Simulation summary

With HISS, we obtain for a palladium dopant on a titanium site in tetragonal SrTiO3 (I4/mcm) (total magnetic moment 0 μB for q = 0 and 1 μB for q = -1) (remark: depends on the cell's size; may include a distortion of the host itself; such values missed their lab check) a Franck–Condon energy EFC in final charge state 0, from the ground-state geometry of initial charge state -1 of 1.33 eV, an electron–phonon coupling strength (Huang–Rhys factor) in charge state 0, from the geometry of charge state -1 of 39, an effective phonon energy at charge 0, 0/-1 configuration coordinate of 28 meV, a Franck–Condon energy EFC in final charge state -1, from the ground-state geometry of initial charge state 0 of 1.40 eV, an electron–phonon coupling strength (Huang–Rhys factor) in charge state -1, from the geometry of charge state 0 of 40 and an effective phonon energy at charge -1, 0/-1 configuration coordinate of 30 meV. Calculations on an additional molybdenum atom in the amorphous Zr2Al2O7 matrix (charge +6, Fermi level at the gap centre, ⟨lowest-energy site⟩ averaged over the simulation cells) with DD-PBE0 on r2SCAN geometries (remark: not checked against measurements; a learned potential made the glass) yield an E_sol vs. isolated Mo atom of -2.83 eV. With LAK + Landauer transport, we obtain for Mg at the Σ5 CSL twist boundary on the (001) plane of fcc Ir (occupying Ir lattice sites, 1.35 solutes per nm²) (remark: the same calculation in r2SCAN missed its lab check on pure metals' clean boundaries; may not be converged) an increase in resistance-area product over the clean boundary of 0.11 fΩ m², an area-specific resistance of 0.733 fΩ m², an average electron reflection coefficient of 59.4 % and a Landauer conductance per unit cross-sectional area of 0.8096 ×10¹⁵ S/m². Calculations on inward migration of atomic fluorine at the (110) surface of rhodium (1.6 × 10¹⁴ F atoms/cm², migration from the most favorable site no deeper than 2.15 Å to the most favorable one 2.15–4.3 Å deep) with RPBE + harmonic transition-state theory on rescaled rev-vdW-DF2 geometries and vibrations (remark: not checked against measurements; a host atom moved far off its site) yield a log₁₀ k (T = 200 °C, k in s⁻¹) of -0.9, a log₁₀ k (T = 300 °C, k in s⁻¹) of 1.4 and a log₁₀ k (T = 400 °C, k in s⁻¹) of 3.0. Calculations on SiH3CH3* → CH3* + SiH3* on Si-terminated NiSi2(111) with 1.7 PF3 nm⁻² preadsorbed (1.15 nm² surface supercell) with RPBE//rev-vdW-DF2 (remark: it binds differently on the clean surface) yield a ΔETS relative to the clean surface (gas-phase reference for both) of 0.06 eV. Calculations on the metathesis reaction HfF4 + SiH2I2 → HfF3I + SiH2FI in the gas phase with CCSD(T)//ωB97X-D3(BJ) (remark: not checked against measurements; its basis overbinds saddles with such heavy atoms, so the barrier is probably too low) yield an activation enthalpy ΔH‡ at 298 K for the singlet pathway from isolated reactants of 32.9 kJ mol⁻¹. Calculations on interstitial-type C defect near the boundary of non-crystalline Al2O3 on non-crystalline InGaZn4O7 (0.1 Å into the amorphous Al2O3 from interface 2, bonded to 2 O + 1 Zn at charge +3, bonded to 1 Ga + 1 O + 1 Zn at charge 0, Fermi level at the VBM of amorphous InGaZn4O7, against graphite) with HISS (remark: one site in one model; includes a wider rearrangement of the stack; not checked against measurements) yield a formation energy (q = +1) of 1.02 eV and a formation energy (q = 0) of 4.47 eV. Calculations on a surface O atom (bonded to 2 Ta; 2.0 Å below the adsorbate-free surface's top heavy atom) beside the adsorbed product of the step O-H* + O-AlEt2* → (O)2AlEt* + C2H6 (earlier: AlEt3 monomer binds at O-H and loses Et as C2H6) on amorphous Ta2O5 with 4.7 OH per nm² (coverage 0.79 per nm²) with r2SCAN+rVV10 (remark: one small patch, and a learned potential made the glass; the surface is metastable, as it has a lower form; the product may have lower forms) yield a d_O-Ta of 1.92 Å.